monoclinic ZnC4N2H14Cl4 [P2_1/c, No. 14]
functional: r2SCAN+D4
shear modulus: 8 GPa
Young's modulus: 22 GPa

triclinic SnZr3O8 [P1, No. 1]
functional: DD-RSH-CAM with spin-orbit coupling
calculated excess of the least direct gap over the band gap by DD-RSH-CAM: 0.02 eV

monoclinic Sn2Ba6O [P2_1/c, No. 14]
functional: r2SCAN+rVV10
net moment: 0.0 μB/atom

Ga2AsSe [P4/mmm], (110) surface
functional: PBEsol
work function: 4.5 eV